Task: estimate the DFT (PBEsol) result for diffusion of Ta-site Mg via Ta vacancies in body-centered cubic elemental tantalum (path: the lowest for long-range travel) (remark: a rival form or path lies close; this method missed its lab check).
Answer: lowest principal value of the migration dipole tensor, P_saddle − ⟨P_ground⟩ with the ground state averaged over its orientations (positive when it dilates the lattice) -3.6 eV, ΔP2 (ΔP1 ≤ ΔP2 ≤ ΔP3), principal values of the saddle-point elastic dipole minus the orientation-averaged ground-state dipole, positive = expansive 1.7 eV and ΔP_max, largest principal elastic dipole of the transition state after subtracting the orientation-averaged ground-state dipole (positive for dilatation of the crystal) 3.5 eV

Task: estimate the transition-state theory on ωB97M-V//r2SCAN+rVV10 result for the reaction O-[C4H12NSi]* + Hf(NMe2)4 → O-Hf(NMe2)3* + [C4H12NSi]NMe2 (Hf(NMe2)4 = tetrakis(dimethylamido)hafnium) at a full inhibitor layer of bis(dimethylamino)dimethylsilane (bound by SiMe2(NMe2)2 + H* → SiC4H12N* + C2H7N; 2.1 per nm²), less one molecule per cell, on amorphous SiO2 with 4.1 OH/nm² (surface cell area 1.45 nm², p = 10 Pa) (remark: not checked against measurements; one patch of a glass that a learned potential made; the reference layer relaxed to a lower form; the slab has a lower form; with estimated vibrations).
Answer: log k (base 10, k in s⁻¹) for the surface reaction from the adsorbed state at 250 °C -3.9

Task: estimate the r2SCAN on r2SCAN+rVV10 geometries result for a surface O atom (bonded to H and Si, and to Hf of the adsorbate; level with the adsorbate-free surface's top heavy atom) beside the adsorbed product of the step O-H* + HfCl4 → O-HfCl3* + HCl on Si(100)(2×1) with 0.5 ML OH and 0.5 ML H paired on each dimer, with OH confined to one side of the row (θ = 0.85 nm⁻²) (remark: the product may have lower forms).
Answer: ground-state q_Bader(O) -1.45 e and final-state partial charge on O from Bader analysis, including the charge of the core hole -0.99 e

Q: What does binary-encounter-Bethe (BEB) theory on Hartree-Fock orbitals with an ωB97M-V threshold give for gaseous OsO3 (name: osmium trioxide) (remark: not checked against measurements; Hartree-Fock's electronic state may differ from DFT's)?
A: The maximum of the total ionization cross section σ_ion(E) for electron collisions is 7.46 Å² and the electron kinetic energy at the ionisation cross-section peak (E_peak) is 100 eV.

Q: What does hybrid DFT (HSE06) give for Ta3Ru5B2 [P4/mbm] (r2SCAN structure)?
A: The a-axis ρ₀λ figure of merit in the constant-mean-free-path approximation is 279 ×10⁻¹⁶ Ω m², the ρλ along the c axis at constant λ is 15.1 ×10⁻¹⁶ Ω m² and the ρλ product (constant mean free path, from the direction-averaged conductivity) is 40.9 ×10⁻¹⁶ Ω m².

Q: What does DFT (r2SCAN) give for an additional cobalt atom in the amorphous InGaZnO4 matrix (total cell charge +2, mean over cells of the lowest-energy site) (remark: a learned potential made the glass)?
A: The Co Bader charge is 1.35 e and the total magnetisation is 3 μ_B.

Task: estimate the a mean-field microkinetic model on RPBE//rev-vdW-DF2 (worse than guessing on published processes) result for the thermal ALD recipe for CoAl on CoAl(110) (Al/Co termination, pulse 1: CpCo(CO)2, pulse 2: Al(CH3)2Cl, pulse 3: H2) (doses: 10 Pa for 2 s then 100 Pa for 10 s then 100 Pa for 10 s, with 5 s purges) (remark: this model missed its lab check; the model has no sink for the precursor's carbon, so any that stays limits growth; no growth of CoAl, with solid Al2O3 favoured; that may be false, as this functional puts deposition too far uphill).
Answer: net Al gain per ALD cycle at a substrate temperature of 100 °C 0.00 atoms/nm² and net Co gain per ALD cycle at a substrate temperature of 100 °C 0.00 atoms/nm²

Q: What does DFT (r2SCAN) give for O on C's site at the 90° Shockley partial in C [Fd-3m] (Burgers vector 1/6⟨112⟩, line along ⟨110⟩, glide plane (111), core structure: glide set, with the double-period reconstruction, one defect per 10.1 Å of line) (remark: this method missed its lab check in Si)?
A: The defect–dislocation binding energy at EF = EV + 0.01 eV, positive for attraction is 2.37 eV and the defect–dislocation binding energy at EF = EV + 3.88 eV, positive for attraction is 4.17 eV.

Q: What does scalar-relativistic ωB97M-V give for a pair of neutral As and Tc atoms in vacuum (lowest-energy state found, with respect to the isolated atoms) (remark: not checked against measurements)?
A: The interaction energy at a separation of 1.3 Å is 40.60 eV, the interaction energy at a separation of 1.4 Å is 24.82 eV, the interaction energy at a separation of 1.5 Å is 14.36 eV, the interaction energy at a separation of 1.6 Å is 7.636 eV, the interaction energy at a separation of 1.8 Å is 0.683 eV and the interaction energy at a separation of 2 Å is -1.724 eV.

Task: estimate the rev-vdW-DF2 result for the transition state for diffusion of C into the Al/Ni-terminated NiAl(110) surface (1.4 C atoms/nm², between its most stable site up to 2.15 Å deep and that 2.15 to 4.3 Å deep) (remark: a whole plane shifted sideways, so it may depend on the slab's size).
Answer: Δr_max (host atoms) 0.49 Å and energy penalty for host lattice deformation 1.40 eV

Q: What does r2SCAN+rVV10 give for Y-substituted wurtzite Al0.75Sc0.25N (16.7% cation-site substitution) ((0001) film, +3% biaxial strain, one Al28Sc12Y8N48 SQS)?
A: The (Z*11 + Z*22)/2 of N, mean, with axis 3 along c is -2.83 e and the mean Z*∥(N), parallel to c is -3.09 e.

Task: estimate the hybrid DFT (HSE06) result for polar o-HfO2 co-doped on the cation sublattice with Al (3.12%) and V (3.12%) (0 GPa, Hf30AlVO64 quasirandom supercell, single configuration) (remark: not checked against measurements).
Answer: Hill-averaged bulk modulus 185 GPa and shear modulus G (VRH) 99 GPa

Task: estimate the r2SCAN+rVV10 result for polar o-HfO2 co-doped on the cation sublattice with Gd (6.25%) and Nb (6.25%) (stress-free cell, one SQS of composition Hf28Gd2Nb2O64, uniform +P to -P reversal, polar ↔ spacer layers) (remark: not checked against measurements).
Answer: ΔE between final and initial polarization states, E_final − E_initial, with dopants kept on their original sites -1.8 meV per formula unit and ferroelectric polarization Ps along c, half of the total reversal 2P_s 53.8 μC/cm2

Q: What does ωB97M-V/SMD//B3LYP-D4 with no outer waters give for the uncharged aqueous species [Ga(C3H2O4)(OH)(H2O)3] (octahedral, singlet, ligand bound by 2 carboxyl O; ligand, in any protonation state: malonate)?
A: The orbital energy of the HOMO is -10.023 eV, the LUMO eigenvalue (state may have diffuse character) is 0.458 eV, the ΔG_solv (implicit solvent) is -269.9 kJ/mol and the dipole moment is 19.67 D.

Q: What does r2SCAN+rVV10 give for a free-standing (010) film of 10 cation layers cut from β (C2/m) Ga2O3 (indexed on a 12.2 × 3.0 × 5.8 Å cell, at +2% biaxial strain, bare) (remark: not checked against measurements)?
A: The surface energy σ (mean of both faces, relative to the equally strained crystal) is 1.74 J m-2, the energy relative to the bulk β (C2/m) phase without strain is 416.4 meV per cation, the energy of the equally strained crystal that it was cut from relative to the bulk β (C2/m) phase without strain is 25.8 meV per cation and the unsigned vacuum potential jump ΔV_vac between opposite faces is 0.00 eV.

Q: What does HSE06 on r2SCAN+rVV10 geometries give for antipolar orthorhombic Pbca HfO2 with a boron cation fraction of 12.5% and a compensating oxygen-vacancy concentration of 3.12% of O sites (0 GPa, Hf28B4O62 quasirandom supercell, single configuration) (remark: not checked against measurements)?
A: The energy above the polar orthorhombic phase (Pca2_1) is -9.0 meV per formula unit.

Q: What does r2SCAN-D4//ωB97X-D3(BJ) give for the reactant-side complex (gas-phase ligand exchange, MoO2F2 + Al(CH3)2Cl → MoO2ClF + Al(CH3)2F) (singlet spin state) (remark: not checked against measurements)?
A: The H_rel (298 K, separated reactants as zero) is -99.7 kJ/mol.

Q: What does transition-state theory on ωB97M-V//r2SCAN+rVV10 give for butanethiol adsorbed on β-Si3N4(0001) with 6.0 Si-H/nm² and 6.0 NH/nm² (surface cell area 1.50 nm², p = 10 Pa) (remark: not checked against measurements)?
A: The log10 θeq of the intact molecule at 250 °C, neglecting reactions is -7.3.

Q: What does DFT (r2SCAN) give for H_i in a-In-Ga-Zn-O (In:Ga:Zn = 2:3:1) (174-atom supercell, sample 5, EF at the CBM, referenced to ½H2) (remark: a learned potential made the glass; the activation energy is too high, to judge by measurements)?
A: The sum of the lowest formation energy and the long-range migration barrier, charge +1 is 0.30 eV.

Q: What does DFT (PBEsol) give for randomly distributed F_Rh substitutional defects in RhAl (rhodium aluminide) [Pm-3m, no. 221] (6% of Rh sites, equivalent to 2.8 per 100 total lattice sites) (remark: many defects may have changed form on relaxing)?
A: The closest F···F contact is 2.18 Å, the minimum F–Rh nearest-neighbor distance is 2.46 Å, the minimum F–Al nearest-neighbor distance is 1.89 Å, the closest Rh···Rh contact is 2.83 Å, the minimum Rh–Al nearest-neighbor distance is 2.45 Å and the closest Al···Al contact is 2.72 Å.

Q: What does B3LYP-D4/C-PCM with no outer waters give for the uncharged aqueous species [Au(NH3)(OH)] (singlet state, linear geometry)?
A: The Au–N(ammine) bond distance is 2.066 Å and the Au–OH bond length is 2.015 Å.

Task: estimate the HSE06 ΔSCF on r2SCAN+rVV10 geometries result for a C atom (in C9H24HfN3; bonded to 2 H, N and C; one of 3 alike) of the adsorbed product of the step Hf(NEtMe)4 → Hf(NEtMe)3* + NEtMe* on clean monoclinic HfO2(-111) surface (θ = 0.76 nm⁻²) (remark: its lab check passed, but had no case like this; the product may have lower forms).
Answer: C 1s core-level binding energy (CLBE, from the surface's pre-adsorption vacuum level, aligned to one measured peak) 291.02 eV

Task: estimate the HISS result for interstitial hydrogen near the interface between amorphous ZrO2 and the underlying amorphous Al2O3 (2.8 Å from interface 1 in a-ZrO2, bonded to 1 O for q = +1 and to 2 Zr for q = -1) (remark: one site in one model; a metastable level in HSE06; the H stays a proton, with its electrons on the stack's own atoms; the same calculation in HSE06 missed its lab check).
Answer: (0/-1) charge transition level above the VBM of amorphous ZrO2 3.73 eV

Q: What does DFT (r2SCAN) give for an O atom (bonded to 2 Ga and 1 Zn; 2.99 Å from the defect) at an O vacancy holding one H (charge -1; as H on metal; the missing O was bonded to 2 In and 2 Zn; nearest metals Zn at 2.0 Å, In at 2.3 Å, In at 2.4 Å, Ga at 2.5 Å and Zn at 2.6 Å) in amorphous indium gallium zinc oxide with an atomic ratio of In:Ga:Zn = 3:1:1 (remark: such values missed their lab check; a learned potential made the glass; it may ionize in a larger cell; metals trap two of the electrons, and in HSE06 such forms are almost never as stable as charge +1)?
A: The ¹⁷O quadrupole coupling constant (C_Q) is 5.72 MHz and the quadrupolar asymmetry parameter ηQ is 0.58.

Task: estimate the RPBE//r2SCAN+rVV10 result for the removal of one surface atom as TiCl4(g) on hydroxylated anatase TiO2(001), with 4.7 terminal OH per nm², after replacing 4.7 OH per nm² by Cl (1.28 nm² cell) (remark: not checked against measurements; an upper bound).
Answer: energy of removal at the most favourable site found, using surface ligands where any are needed 2.13 eV

Task: estimate the RPBE//r2SCAN+rVV10 result for the reaction O(g) → O(surface) on Ge(100)-p(2×2) + 0.8 O/nm², adsorbed on the bare buckled-dimer surface (A = 1.28 nm² per surface cell) (remark: r2SCAN+rVV10 missed its lab check on metals; a rebuilt layer, which a real surface needn't reach).
Answer: avg. reaction energy, zero to current coverage -4.96 eV

Q: What does binary-encounter-Bethe (BEB) theory on Hartree-Fock orbitals with an ωB97M-V threshold give for gaseous Ru(dmae) (name: (2-dimethylaminoethoxo)ruthenium) (remark: not checked against measurements; Hartree-Fock's electronic state may differ from DFT's; a ground state's spin is unsure)?
A: The Maxwellian-averaged ionization rate coefficient at an electron temperature of 2 eV is 1.5e-15 m³/s, the Maxwellian-averaged ionization rate coefficient at an electron temperature of 3 eV is 7.8e-15 m³/s, the Maxwellian-averaged ionization rate coefficient at an electron temperature of 5 eV is 3.7e-14 m³/s and the Maxwellian-averaged ionization rate coefficient at an electron temperature of 10 eV is 1.6e-13 m³/s.

Task: estimate the HSE06 (relaxed in HSE06) result for the O-site N dopant in low-density a-InGaZnO4 (5.53 g/cc) (O site originally coordinated by Ga (1.83 Å), two Zn (1.98 and 2.49 Å) and In (2.16 Å)) (remark: a learned potential made the glass; not checked against measurements, and a related check on crystals missed; one site in one model).
Answer: effective correlation energy U 0.73 eV

Q: What does r2SCAN+rVV10 give for a regular Hf-O bond near the interface of amorphous HfO2 on amorphous In3GaZn2O8 (1.7 Å into the amorphous HfO2 from interface 1, total charge 0, reaction: among the atoms of Hf-O + H2, a step that breaks Zn-O and H-H and forms In-H, Zn-O and O-H) (remark: one path at one site in one model; not checked against measurements)?
A: The reaction energy is -0.09 eV.

Q: What does DFT (r2SCAN) give for Sn at the bcc Mo Σ17 (530)[001] symmetric tilt grain boundary (substitutional at a Mo site 0.5 Å from the GB plane, one solute per 0.87 nm²) (remark: this method missed its lab check)?
A: The segregation energy from substitutional solution in bulk molybdenum (negative when the solute is bound) is -0.32 eV.

Q: What does ωB97M-V/SMD//B3LYP-D4 give for the fourth transition state in the aqueous cleavage of the Si-O bond of SiF3-OSi(OH)3 (a cluster model of SiO2) by water (helped by H2SO4) (3 further explicit waters, etchant at 1 mol/L, its parts already together, associative path; at this point: Si-O breaks) (remark: the vibrations don't confirm a saddle)?
A: The Si(central)–O(leaving) Wiberg index is 0.07, the IAO charge on the central Si atom is 2.12 e and the leaving O atom charge (IAO) is -0.90 e.

Q: What does rev-vdW-DF2//r2SCAN+rVV10 give for the removal of one surface atom as ZrF4(g) on HF/m-ZrO2(-111) at a coverage of 5.3 HF per nm², starting from the clean surface (A = 1.33 nm² per surface cell) (remark: not checked against measurements; a rebuilt layer, which a real surface needn't reach; an upper bound)?
A: The energy of removal at the most favourable site found, using surface ligands where any are needed is 5.77 eV.